Within HSE06, Sr on La's site next to interstitial H in rhombohedral LaAlO3 (R-3c) (in its lowest form at each charge) (remark: rough, as the host's stress is far from linear; depends on the cell's size; not checked against measurements) is found to have a d(ET − EV)/dp, +1/0 level of -8 meV/GPa and a shift per unit pressure of the (+1/0) trap depth measured from the conduction band edge, EC − ET of -1 meV/GPa.